First-principles data

crystal; symmetry; method; remark; largest spin moment on one atom [μB]
ZrNbFeCo3; R3m; r2SCAN meta-GGA; doubtful; 2.355